DFT results

Calculations on tetragonal Al6Ca (P4/nbm) with r2SCAN yield a volume of 19.9 Å^3/atom.
With r2SCAN+rVV10, we obtain for tetragonal ZrRb4S4 (P4_2/nmc) a volume of 34.1 Å^3/atom.